Calculations on HfPt4Cu3 in I4/mmm with r2SCAN yield a unscreened plasma energy of free electrons of 4.10 eV, a least unscreened plasma energy over polarisations of 3.64 eV, a sunlight absorbed by an opaque piece of 40 %, a daylight through a 10 nm film of 18 %, a width of hyperbolic range of 0.00 eV and a mean interband ε2 from 800 to 2500 nm of 47.

With r2SCAN, we obtain for Y2Pd4Zn5 in Fmmm an electrons per atom (filled shells, Y 4d) of 2.1, a band centre from the Fermi level (filled shells, Y 4d) of -2.34 eV, an electrons per atom (filled shells, Pd 4d) of 9.5, a band centre from the Fermi level (filled shells, Pd 4d) of -3.25 eV, an electrons per atom (filled shells, Zn 3d) of 10 and a band centre from the Fermi level (filled shells, Zn 3d) of -7.44 eV.

Calculations on Ni$_8$Mg$_2$YSr in R3m with r2SCAN yield an elastic constant (C11) of 191 GPa, an elastic constant (C12) of 83.7 GPa, an elastic constant (C13) of 77.7 GPa, an elastic constant (C33) of 190 GPa, an elastic constant (C44) of 48.4 GPa and an elastic constant (C14) of -7.5 GPa.

Calculations on SnInPd$_4$Ba$_2$ in P-3m1 with r2SCAN yield an interband ε2 (0.5 eV) of 30, an interband ε2 (0.75 eV) of 17, an interband ε2 (1 eV) of 13, an interband ε2 (1.25 eV) of 8.7, an interband ε2 (1.5 eV) of 6.8 and an interband ε2 (2 eV) of 6.7.

With r2SCAN, we obtain for InNb$_2$Ti$_4$ in C2/m a formation energy of -0.07 eV per atom.

Calculations on AgBaSe$_2$ in P4/nmm with HSE06 yield a theoretical band gap of 0.00 eV.

With r2SCAN, we obtain for Al$_2$NiZr$_2$ in C2/c a unscreened plasma energy of free electrons of 2.72 eV, a least unscreened plasma energy over polarisations of 2.04 eV, a lowest plasmon of 16.18 eV, a sunlight absorbed by an opaque piece of 45 %, a daylight through a 10 nm film of 31 % and a width of hyperbolic range of 0.00 eV.

With r2SCAN, we obtain for Zr2NiIr in Pmn21 (remark: metallic, and in good metals electrons carry most of the heat) a bulk over shear modulus of 4.29, a longitudinal sound speed of 4.58 km/s, a transverse sound speed of 1.93 km/s, a mean sound speed of 2.18 km/s, a Debye temperature of 250 K and a minimum lattice thermal conductivity of 0.69 W/(m K).

With HSE06, we obtain for Zr$_2$La$_2$O$_5$S$_2$ in I4/mmm a theoretical band gap of 3.27 eV.

With r2SCAN, we obtain for Pt$_3$RuLa$_2$Ge$_4$ in P-4m2 a states at the Fermi level of 0.36 per eV per atom.

Calculations on Nb$_3$TeBr$_4$Cl$_3$ in P3m1 with r²SCAN+rVV10 yield a gap slope with pressure of 10.9 meV/GPa, a theoretical gap slope with log volume of -0.21 eV, a theoretical least direct gap slope with log volume of -0.21 eV and a hydrostatic bulk modulus of 19.4 GPa.

With r2SCAN, we obtain for Pd6CuIn in P4/mmm (remark: metallic, and in good metals electrons carry most of the heat) a bulk over shear modulus of 4.12, a longitudinal sound speed of 4.46 km/s, a transverse sound speed of 1.91 km/s, a mean sound speed of 2.16 km/s, a Debye temperature of 260 K and a minimum lattice thermal conductivity of 0.76 W/(m K).